Computed values

## orthorhombic CsIn7S9 (space group Pmmn)
r2SCAN+rVV10 shifted to the HSE06 gap results
static index of refraction (electronic only): 2.48
high-frequency dielectric constant: 6.17
refractive index at a wavelength of 589 nm: 2.67
optical anisotropy Δn in the long-wavelength limit: 0.163
birefringence value (Δn) at λ = 589 nm: 0.262
threshold energy for direct absorption of 1 per micrometer: 2.67 eV

## monoclinic MnV2Se4 (space group C2/m)
r2SCAN shifted to the HSE06 gap results
static index of refraction (electronic only): 3.52
high-frequency dielectric constant: 12.4
refractive index at a wavelength of 589 nm: 3.51
optical anisotropy Δn in the long-wavelength limit: 0.318
birefringence value (Δn) at λ = 589 nm: 1.031
threshold energy for direct absorption of 1 per micrometer: 1.25 eV

## NaGdCl4 (space group P-1)
r2SCAN+rVV10 shifted to the HSE06 gap results
static index of refraction (electronic only): 1.73
high-frequency dielectric constant: 2.99
refractive index at a wavelength of 589 nm: 1.75
optical anisotropy Δn in the long-wavelength limit: 0.028
birefringence value (Δn) at λ = 589 nm: 0.030
V-number: 49

## RbBaGaF6 (space group P-31c)
r2SCAN shifted to the HSE06 gap results
static index of refraction (electronic only): 1.45
high-frequency dielectric constant: 2.11
refractive index at a wavelength of 589 nm: 1.46
optical anisotropy Δn in the long-wavelength limit: 0.023
birefringence value (Δn) at λ = 589 nm: 0.023
V-number: 97

## Tl2MoBr4Cl2 (space group C2/m)
r2SCAN+U+rVV10 shifted to the HSE06 gap results
static index of refraction (electronic only): 2.30
high-frequency dielectric constant: 5.30
refractive index at a wavelength of 589 nm: 2.44
optical anisotropy Δn in the long-wavelength limit: 0.202
birefringence value (Δn) at λ = 589 nm: 0.329
threshold energy for direct absorption of 1 per micrometer: 1.76 eV

## cubic MgCdCr4Se8 (space group F-43m)
r2SCAN shifted to the HSE06 gap results
static index of refraction (electronic only): 2.88
high-frequency dielectric constant: 8.30
refractive index at a wavelength of 589 nm: 3.49
threshold energy for direct absorption of 1 per micrometer: 1.96 eV
calculated excess of the optical onset over the energy gap: 0.61 eV
threshold energy for direct absorption of 10 per micrometer: 2.34 eV

## rhombohedral Ra2Mg(BO3)2 (space group R-3m)
r2SCAN shifted to the HSE06 gap results
static index of refraction (electronic only): 1.80
high-frequency dielectric constant: 3.23
refractive index at a wavelength of 589 nm: 1.82
optical anisotropy Δn in the long-wavelength limit: 0.067
birefringence value (Δn) at λ = 589 nm: 0.070
V-number: 62

## trigonal Cs3TlCa2Br9 (space group P-3m1)
r2SCAN+rVV10 shifted to the HSE06 gap results
static index of refraction (electronic only): 2.00
high-frequency dielectric constant: 4.00
refractive index at a wavelength of 589 nm: 2.00
optical anisotropy Δn in the long-wavelength limit: 0.278
birefringence value (Δn) at λ = 589 nm: 0.074
threshold energy for direct absorption of 1 per micrometer: 0.85 eV